We ran r²SCAN on Si₂Sr₃Zn (P2₁/c, no. 14) and found that its distance to the next valence band is 0.00 eV.